When the reaction of HCl with Ga(OH)2(AsH2)(H2O) in water to give AsH3 and GaCl(OH)2(H2O) (solutes in molecular (undissociated) form, 1 M in pure water, implicit solvation only) is calculated with ωB97M-V/SMD//B3LYP-D4 (remark: checked against only a few measurements), the Gibbs energy of reaction at 25 °C is -68.0 kJ/mol and the electronic energy of reaction is -67.6 kJ/mol. We ran r2SCAN-D4/SMD//B3LYP-D4 on the aqueous reaction H2O2 + Si(OH)3(OSiF(OH)2) → SiF(OH)2(OOH) + Si(OH)4 (undissociated molecules at 1 mol/L in pure water, no explicit solvent) (remark: checked against only a few measurements) and found that its Gibbs energy of reaction at 25 °C is 29.2 kJ/mol. We ran LC-ωPBE-D3(BJ)/SMD//B3LYP-D4 on the aqueous reaction H2O + Si(OH)(SiH3)2(SnH3) → Si(OH)2(SiH3)(SnH3) + SiH4 (undissociated molecules at 1 mol/L in pure water, no explicit solvent) (remark: checked against only a few measurements) and found that its Gibbs energy of reaction at 25 °C is -83.1 kJ/mol. When the aqueous reaction H2O2 + SiH2(OH)(SiH2PH2) → H2O + SiH2(OH)(OSiH2PH2) (undissociated molecules at 1 mol/L in pure water, no explicit solvent) is calculated with ωB97M-V/C-PCM//B3LYP-D4 (remark: checked against only a few measurements), the Gibbs energy of reaction at 25 °C is -538.6 kJ/mol. When the reaction of H2O2 with Ge(OH)(GeH3)(SiH3)2 in water to give H2O and Ge(OH)(GeH3)(SiH3)(OSiH3) (solutes in molecular (undissociated) form, 1 M in pure water, implicit solvation only) is calculated with ωB97M-V/C-PCM//B3LYP-D4 (remark: checked against only a few measurements), the Gibbs energy of reaction at 25 °C is -441.6 kJ/mol. We ran PBE0-D3(BJ)/SMD//B3LYP-D4 on the reaction of HF with SiHF2(SiH3) in water to give SiF3(SiH3) and H2 (solutes in molecular (undissociated) form, 1 M in pure water, implicit solvation only) (remark: checked against only a few measurements; the continuum hydrates HF too weakly) and found that its Gibbs energy of reaction at 25 °C is -112.6 kJ/mol. We ran LC-ωPBE-D3(BJ)/SMD//B3LYP-D4 on the reaction of CH3C(O)OOH with Ge(OH)(GeH3)3 in water to give CH3COOH and Ge(OH)(GeH3)2(OGeH3) (solutes in molecular (undissociated) form, 1 M in pure water, implicit solvation only) (remark: checked against only a few measurements) and found that its Gibbs energy of reaction at 25 °C is -365.9 kJ/mol. We ran ωB97M-V/SMD//B3LYP-D4 on the aqueous reaction H2O2 + Ge(SiH3)3(OSiH3) → H2O + Ge(SiH3)2(OSiH3)2 (undissociated molecules at 1 mol/L in pure water, no explicit solvent) (remark: checked against only a few measurements) and found that its Gibbs energy of reaction at 25 °C is -439.0 kJ/mol and its electronic energy of reaction is -455.2 kJ/mol. We ran r2SCAN-D4/SMD//B3LYP-D4 on the aqueous reaction H8N4Si2 (SMILES N[Si]1(N)N[SiH2]N1) + H2O → Si(OH)(NH2)2(NHSiH2NH2) (undissociated molecules at 1 mol/L in pure water, no explicit solvent) (remark: checked against only a few measurements) and found that its Gibbs energy of reaction at 25 °C is -93.8 kJ/mol. When the reaction of B(OH)2(NHBH2) with H2O in water to give BH2(NH2) and B(OH)3 (solutes in molecular (undissociated) form, 1 M in pure water, implicit solvation only) is calculated with ωB97M-V/C-PCM//B3LYP-D4 (remark: checked against only a few measurements), the Gibbs energy of reaction at 25 °C is -50.4 kJ/mol. We ran LC-ωPBE-D3(BJ)/SMD//B3LYP-D4 on the reaction of Si(OH)3(NHBH2) with H2O in water to give BH2(NH2) and Si(OH)4 (solutes in molecular (undissociated) form, 1 M in pure water, implicit solvation only) (remark: checked against only a few measurements) and found that its Gibbs energy of reaction at 25 °C is -55.7 kJ/mol. When the aqueous reaction H2O + Si(OH)2(NHSiH3)(OP(O)(OH)2) → SiH3(NH2) + Si(OH)3(OP(O)(OH)2) (solutes in molecular (undissociated) form, 1 M in pure water, implicit solvation only) is calculated with ωB97M-V/C-PCM//B3LYP-D4 (remark: checked against only a few measurements), the Gibbs energy of reaction at 25 °C is -39.6 kJ/mol. When H3PO4(aq) + Si(OH)2(SiH3)2(aq) → Si(OH)2(SiH3)(OP(O)(OH)2)(aq) + SiH4(aq) (solutes in molecular (undissociated) form, 1 M in pure water, implicit solvation only) is calculated with PBE0-D3(BJ)/SMD//B3LYP-D4 (remark: checked against only a few measurements), the Gibbs energy of reaction at 25 °C is -104.0 kJ/mol. We ran r2SCAN-D4/SMD//B3LYP-D4 on the reaction of H2O with Ge(OH)2(OGeH3)2 in water to give GeH3(OH) and Ge(OH)3(OGeH3) (solutes in molecular (undissociated) form, 1 M in pure water, implicit solvation only) (remark: checked against only a few measurements) and found that its Gibbs energy of reaction at 25 °C is -6.7 kJ/mol. We ran ωB97M-V/SMD//B3LYP-D4 on the aqueous reaction HF + H4O7Si4 (SMILES O[Si]12O[SiH]3O[SiH](O[SiH](O3)O1)O2) → H3FO6Si4 (SMILES F[Si]12O[SiH]3O[SiH](O[SiH](O3)O1)O2) + H2O (solutes in molecular (undissociated) form, 1 M in pure water, implicit solvation only) (remark: checked against only a few measurements; the continuum hydrates HF too weakly) and found that its Gibbs energy of reaction at 25 °C is -17.4 kJ/mol and its electronic energy of reaction is -26.4 kJ/mol. We ran r2SCAN-D4/SMD//B3LYP-D4 on the reaction of H3PO4 with GeH2(GeH3)2 in water to give P(O)(OH)2(OGeH2GeH3) and GeH4 (solutes in molecular (undissociated) form, 1 M in pure water, implicit solvation only) (remark: checked against only a few measurements) and found that its Gibbs energy of reaction at 25 °C is -0.3 kJ/mol. When the solution-phase reaction H2O2 + Y(OH)2(OYCl2(H2O))(H2O) → YCl2(OOH)(H2O) + Y(OH)3(H2O) (H2O solvent) (solutes in molecular (undissociated) form, 1 M in pure water, implicit solvation only) is calculated with ωB97M-V/C-PCM//B3LYP-D4 (remark: checked against only a few measurements), the Gibbs energy of reaction at 25 °C is 31.4 kJ/mol. When the aqueous reaction H2O + Ge(OH)(SiH3)3 → Ge(OH)2(SiH3)2 + SiH4 (undissociated molecules at 1 mol/L in pure water, no explicit solvent) is calculated with ωB97M-V/C-PCM//B3LYP-D4 (remark: checked against only a few measurements), the Gibbs energy of reaction at 25 °C is -27.4 kJ/mol. When the solution-phase reaction HCl + Sc(OH)2(OScF(OH)(H2O))(H2O) → ScFCl(OH)(H2O) + Sc(OH)3(H2O) (H2O solvent) (solutes in molecular (undissociated) form, 1 M in pure water, implicit solvation only) is calculated with r2SCAN-D4/SMD//B3LYP-D4 (remark: checked against only a few measurements), the Gibbs energy of reaction at 25 °C is -25.3 kJ/mol. When the reaction of H2O with SiCl3(OH) in water to give HCl and SiCl2(OH)2 (solutes in molecular (undissociated) form, 1 M in pure water, implicit solvation only) is calculated with PBE0-D3(BJ)/SMD//B3LYP-D4 (remark: checked against only a few measurements), the Gibbs energy of reaction at 25 °C is -18.4 kJ/mol. When the aqueous-phase reaction of Sb(OH)2(OSb(OH)2) with H2O to give two molecules of Sb(OH)3 (solutes in molecular (undissociated) form, 1 M in pure water, implicit solvation only) is calculated with ωB97M-V/C-PCM//B3LYP-D4 (remark: checked against only a few measurements), the Gibbs energy of reaction at 25 °C is 4.5 kJ/mol. When the reaction of HF with SiH(GeH3)3 in water to give SiHF(GeH3)2 and GeH4 (solutes in molecular (undissociated) form, 1 M in pure water, implicit solvation only) is calculated with ωB97M-V/C-PCM//B3LYP-D4 (remark: checked against only a few measurements), the Gibbs energy of reaction at 25 °C is -81.9 kJ/mol. When the solution-phase reaction HF + Ga(OH)2(OGaF2(H2O))(H2O) → GaF3(H2O) + Ga(OH)3(H2O) (H2O solvent) (solutes in molecular (undissociated) form, 1 M in pure water, implicit solvation only) is calculated with ωB97M-V/C-PCM//B3LYP-D4 (remark: checked against only a few measurements), the Gibbs energy of reaction at 25 °C is 16.1 kJ/mol. We ran LC-ωPBE-D3(BJ)/SMD//B3LYP-D4 on the aqueous reaction Si(OH)2(OSiH3)(C(CH3)3) + H2O → Si(OH)3(C(CH3)3) + SiH3(OH) (solutes in molecular (undissociated) form, 1 M in pure water, implicit solvation only) (remark: checked against only a few measurements) and found that its Gibbs energy of reaction at 25 °C is 8.9 kJ/mol. We ran DLPNO-CCSD(T)/CBS//B3LYP-D4 plus ωB97M-V/SMD solvation on Si(CH3)(OSiH3)3(aq) + H3PO4(aq) → Si(CH3)(OSiH3)2(OP(O)(OH)2)(aq) + SiH3(OH)(aq) (solutes in molecular (undissociated) form, 1 M in pure water, implicit solvation only) (remark: checked against only a few measurements) and found that its Gibbs energy of reaction at 25 °C is 9.0 kJ/mol. When the aqueous-phase reaction between H2O2 and Ta(O)(OH)2(NHTa(O)(OH)2) producing Ta(O)(OH)2(NH2) and Ta(O)(OH)2(OOH) (solutes in molecular (undissociated) form, 1 M in pure water, implicit solvation only) is calculated with PBE0-D3(BJ)/SMD//B3LYP-D4 (remark: checked against only a few measurements), the Gibbs energy of reaction at 25 °C is -25.1 kJ/mol. When the aqueous reaction H2O2 + GeCl2(OH)(OGeH3) → GeCl2(OH)(OOH) + GeH3(OH) (undissociated molecules at 1 mol/L in pure water, no explicit solvent) is calculated with ωB97M-V/C-PCM//B3LYP-D4 (remark: checked against only a few measurements), the Gibbs energy of reaction at 25 °C is 24.9 kJ/mol. When the reaction of H2O2 with GeH2(OH)(GeH3) in water to give H2O and GeH2(OOH)(GeH3) (solutes in molecular (undissociated) form, 1 M in pure water, implicit solvation only) is calculated with ωB97M-V/C-PCM//B3LYP-D4 (remark: checked against only a few measurements), the Gibbs energy of reaction at 25 °C is 7.2 kJ/mol. When the aqueous reaction HF + Si(SiH3)2(OSiH3)2 → SiF(SiH3)(OSiH3)2 + SiH4 (undissociated molecules at 1 mol/L in pure water, no explicit solvent) is calculated with ωB97M-V/C-PCM//B3LYP-D4 (remark: checked against only a few measurements), the Gibbs energy of reaction at 25 °C is -165.4 kJ/mol. When the solution-phase reaction HCl + Y(OH)2(OHf(OH)3)(H2O) → HfCl(OH)3 + Y(OH)3(H2O) (H2O solvent) (solutes in molecular (undissociated) form, 1 M in pure water, implicit solvation only) is calculated with PBE0-D3(BJ)/SMD//B3LYP-D4 (remark: checked against only a few measurements), the Gibbs energy of reaction at 25 °C is -30.9 kJ/mol. We ran DLPNO-CCSD(T)/CBS//B3LYP-D4 plus ωB97M-V/SMD solvation on the reaction of HF with SiBr(SiH3)3 in water to give HBr and SiF(SiH3)3 (solutes in molecular (undissociated) form, 1 M in pure water, implicit solvation only) (remark: checked against only a few measurements; the continuum hydrates HF too weakly) and found that its Gibbs energy of reaction at 25 °C is -0.7 kJ/mol. When the aqueous reaction H2O2 + SiF(OH)3 → HF + Si(OH)3(OOH) (undissociated molecules at 1 mol/L in pure water, no explicit solvent) is calculated with r2SCAN-D4/SMD//B3LYP-D4 (remark: checked against only a few measurements; the continuum hydrates HF too weakly), the Gibbs energy of reaction at 25 °C is 58.0 kJ/mol.